When tetragonal AuIrY₂C (space group P4/mmm) is calculated with DFT (r2SCAN), the a is 5.008 Å and the c lattice constant is 3.836 Å.